Crystal  Space group  System  Functional  Remark  Result
hexagonal SiC  P63mc  Fe on Si's site at the C core of the basal 30° Shockley partial, 4H polytype, Burgers vector 1/3⟨1-100⟩, line along ⟨11-20⟩, glide plane (0001), core structure: glide set, with its core atoms paired along the line, one defect per 12.3 Å of line  r²SCAN  this method missed its lab check in Si; an electronic state is unsure  defect–dislocation binding energy for q = -1, positive for attraction 0.93 eV; defect–dislocation binding energy for q = 0, positive for attraction 1.28 eV
cubic Si  Fd-3m  interstitial Na at the Lomer edge dislocation, Burgers vector 1/2⟨110⟩, line along ⟨110⟩, glide plane (001), core structure: 5/7 ring, one defect per 15.4 Å of line  dielectric-dependent r²SCAN hybrid on r²SCAN geometries  the same calculation in r2SCAN missed its lab check; the crystal between the cell's cores is strongly sheared  defect–dislocation binding energy for q = +1, positive for attraction 1.66 eV